DFT results

Q: What does r2SCAN+U give for triclinic V2MoSiO6 in #1?
A: The me* is 5.40 m_e.

Q: What does r2SCAN give for monoclinic Bi3InMo2O12 in #15?
A: The calculated energy band gap is 3.18 eV.

Task: estimate the r2SCAN+U result for Fe2(HPO3)F2 in Pnma.
Answer: electron effective mass along [010] 28 m_e and electron m* (∥ c) 43 m_e

Task: estimate the r2SCAN result for cubic Pd2AuZn in #225.
Answer: ħω_p (intraband, unscreened) 5.74 eV, negative of the ratio of the real to the imaginary part of the permittivity at 633 nm 0.37, solar absorptance αs (opaque) 36 %, visible light transmission (VLT) through a 10 nm film 27 % and mean interband ε″ (800–2500 nm) 28